DFT results

Within r2SCAN+D3(BJ), W2TiS5Te (space group Cm) (remark: doubtful: the gap is so narrow that the bands may be inverted) is found to have a hole mass (harmonic mean over directions) of 1.283 m_e.
Within BEEF-vdW, Cu6Ge (space group R-3m) is found to have a density of states within about 0.2 eV of the Fermi level of 0.292 states/eV per atom.
Within MACE-MPA-0 (machine-learned potential), CsFeSb (space group P4/nmm) (under 4 GPa) is found to have a volume of 26.6 Å³ per atom.
Within DFT-PBEsol, Mn2Ti3GaS8 (space group R-3m) (on the lattice of Mn2Cr3GaS8) is found to have a bulk modulus of 90 GPa.
CdHg3Te4 (space group R3m) was studied in DFT-PBEsol, where its bulk modulus equals 42 GPa.
KNa2YCl6 (space group R3) ((0001) in-plane biaxial strain of +3%) was studied in MN12-SX, where its calculated smallest direct gap equals 5.958 eV.
Ir2Ni4Sn2C (space group P4/mmm) was studied in MACE-MPA-0 (machine-learned potential), where its shear modulus (Hill average) equals 53.92 GPa, its Young's modulus (Hill average) equals 147.6 GPa, its elastic constant C11 equals 284.3 GPa, its elastic constant C12 equals 140.4 GPa, its elastic constant C13 equals 154.3 GPa and its elastic constant C33 equals 224.4 GPa.
Within DFT-r2SCAN, H-type La2Si2O7 (+1.6% [010] uniaxial strain) is found to have a longest distance from O to its first shell of neighbours of 1.671 Å and a mean transverse strain of -0.237 %.